* Cu in Fm-3m, cleavage through a sheet of Rh on Cu sites in the (100) plane, Rh areal density 3.92 nm⁻², i.e. 1 per 4 in-plane primitive cells, uncharged cell, interlayer spacing 1.79 Å at the cut: PBEsol on rescaled r²SCAN geometries (remark: not checked against measurements) Griffith work of fracture after relaxation (both fracture surfaces together) 3.91 J m-2
* Ru in P63/mmc, cleavage through a sheet of Ag on Ru sites in the (0001) plane, 3.95 Ag per nm² or 1 per 4 primitive cells of the plane, neutral cell, cut between atomic planes 2.13 Å apart: r²SCAN+rVV10 on r²SCAN geometries (remark: not checked against measurements) Griffith work of fracture after relaxation (both fracture surfaces together) 5.41 J m-2
* Ir in Fm-3m, cleavage through a sheet of Au on Ir sites in the (111) plane, Au areal density 3.91 nm⁻², i.e. 1 per 4 in-plane primitive cells, uncharged cell, interlayer spacing 2.22 Å at the cut: PBEsol on rescaled r²SCAN geometries (remark: not checked against measurements) Griffith work of fracture after relaxation (both fracture surfaces together) 4.45 J m-2